First-principles data

[SevenNet-0 (machine-learned potential)] Ca2PtO4 in Pbam, S atom occupying an O lattice site (S_O) (next to 2 Pt), 1 in 16: substitutional energy = 2.2 eV
[DFT-PBEsol] Ca5LaN4(100) surface in C2/m, 22.7 Å film: surface energy per unit area = 0.6 J/m²